DFT results

Crystal & System & Method & Remark & Length of the shortest aluminum–nickel bond [angstrom] & max. Al-Ni bond distance [angstrom] & Minimum Al–Al bond length [angstrom] & Length of the longest aluminum–aluminum bond [angstrom] & Al–F bond length to the adsorbate [angstrom] \\
\hline
bare NiAl (110) substrate & surface Al atom (bonded to 6 Ni and 4 Al, and to F of the adsorbate; 0.1 Å above the adsorbate-free surface's top heavy atom; one of 2 alike) beside reacted F2 (split into 2 × F (on Al)), at a coverage of 1.08/nm² & r²SCAN+rVV10 & other products may be lower & 2.48 & 2.67 & 2.81 & 3.01 & 1.93 \\